Computed values

According to EAM (force field), orthorhombic Fe7Co (Pmmm) has a lowest optical phonon at the zone centre (negative if imaginary) of 24.46 cm⁻¹.
According to MACE-MPA-0 (machine-learned potential), tetragonal NaBiRu2O6 (P4/mmm) has a lowest optical phonon at the zone centre (negative if imaginary) of -135.7 cm⁻¹.
At the PET-OMAD-S (machine-learned potential) level, an ultrathin sheet of Hg2PBr shows a lowest optical phonon at the zone centre (negative if imaginary) of 22.50 cm⁻¹.
At the MACE-MPA-0 (machine-learned potential) level, monoclinic ordered ScGa0.5Al0.5O3 (Cm) shows a lowest optical phonon at the zone centre (negative if imaginary) of 109.4 cm⁻¹.